Computed values

According to DD-PBE0 on HSE06 geometries, an interstitial hydrogen atom paired with a tin-site vacancy in rutile SnO2 (charge -2, spin 1/2, about C1 symmetry, nucleus: Sn with 6 O at 2.06 to 2.08 Å, 3.58 Å from the atom with the most spin) (remark: the isotropic part lacks core polarization) has an a_iso(¹¹⁹Sn) of 20.8 MHz and an anisotropic part (A∥ − a)/2 of the ¹¹⁹Sn hyperfine interaction of -0.82 MHz.
At the DD-PBE0 on HSE06 geometries level, tin incorporated on the silicon sublattice paired with carbon incorporated on the oxygen sublattice in α-quartz SiO2 (charge -1, spin 1/2, about C1 symmetry, nucleus: Sn with 3 O at 1.96 Å and 1 C at 2.02 Å, part of the defect, 2.02 Å from the atom with the most spin) (remark: the isotropic part lacks core polarization) shows an a_iso(¹¹⁹Sn) of 723 MHz and an anisotropic part (A∥ − a)/2 of the ¹¹⁹Sn hyperfine interaction of -32.5 MHz.